Calculated properties

When Ru4Sc5La in #123 is calculated with DFT-r2SCAN, the Drude plasma energy ħΩ_p is 4.50 eV, the rms Fermi velocity ⟨v_F²⟩^(1/2) is 4.41 ×10⁵ m/s, the ρλ is 12.1 ×10⁻¹⁶ Ω m², the ħω_p,min is 2.46 eV, the largest principal plasma frequency is 5.23 eV and the product of bulk resistivity and mean free path (ρ_0λ) along the optimal axis is 9.26 ×10⁻¹⁶ Ω m².

When Sr2Si2Se5 in #14 is calculated with r2SCAN+rVV10, the enthalpy of formation is -1.35 eV per atom.

When Bi2CaF11 in #72 is calculated with DFT-r2SCAN, the ε_2 at 0.5 eV excluding the intraband (Drude) term is 0.08, the ε_2 at 0.75 eV excluding the intraband (Drude) term is 1.9, the ε_2 at 1 eV excluding the intraband (Drude) term is 2.1, the ε_2 at 1.25 eV excluding the intraband (Drude) term is 0.80, the ε_2 at 1.5 eV excluding the intraband (Drude) term is 0.21 and the ε_2 at 2 eV excluding the intraband (Drude) term is 0.02.

When Mg6Cu16Si7-type Ni16Ta6Ge7 is calculated with DFT-r2SCAN, the L* is 79, the colour parameter a* is 3, the b* is 3 and the chroma in the CIE L*a*b* colour space is 4.

When In3Pt2Gd3 in #189 is calculated with DFT-r2SCAN, the atomic volume is 23.8 Å³ per atom.

When Y6P3TeS2 in #12 is calculated with DFT-r2SCAN, the real dielectric function ε_1(633 nm) is 2.4 and the optical dielectric constant (imaginary part, 633 nm) is 1.7.

We ran DFT-r2SCAN on ordered BaIn0.5Ga1.5 in #8 and found that its small-sphere absorption in water over the 400–700 nm range is 11 μm²/μm³ and its small-sphere absorption in water over the 700–1350 nm range is 3.2 μm²/μm³.

We ran r2SCAN+rVV10 shifted to the HSE06 gap on Pb2Na2O3 in #12 and found that its refractive index at 589 nm for light polarized at 22° to a is 2.28, its 589 nm refractive index for polarization 32° off the c-axis is 2.44 and its refractive index n along [010] at λ = 589 nm is 2.47.

When La2AuGa3Al4 in P-4m2 is calculated with DFT-r2SCAN, the DOS(E_F) is 0.23 per eV per atom.

When In6RhBa in #123 is calculated with DFT-r2SCAN, the worst-axis ρ_0λ is 31.7 ×10⁻¹⁶ Ω m².

We ran r2SCAN+rVV10 on K3CeU3Te8 in R-3m and found that its atomic volume is 38.7 Å³ per atom.

We ran r2SCAN+rVV10 on TlTe in #140 and found that its EFG tensor eigenvalue V_zz for Tl is 2.78 ×10²¹ V/m² and its η of the EFG at Tl is 0.78.